First-principles data

With r2SCAN+U, we obtain for Sr$_{4}$ZnFe$_{3}$O$_{12}$ (space group Im-3m) an unscreened Drude plasma frequency ħω_p of 2.74 eV, a solar absorptance α$_{s}$ (opaque) of 65 %, a light transmittance τ$_{v}$ of a 10 nm layer of 57 % and an average imaginary part of the interband relative permittivity (800–2500 nm) of 8.6.
With r2SCAN, we obtain for K$_{2}$CuMnS$_{4}$ (space group Fddd) a number of electrons in occupied 3p states per K atom of 6.0, a band center ε_3p − E$_{VBM}$ of occupied K states of -13.65 eV, a number of electrons in occupied 3d states per Cu atom of 9.6, a band center ε_3d − E$_{VBM}$ of occupied Cu states of -2.41 eV, a number of electrons in occupied 3d states per Mn atom of 5.4 and a band center ε_3d − E$_{VBM}$ of occupied Mn states of -3.15 eV.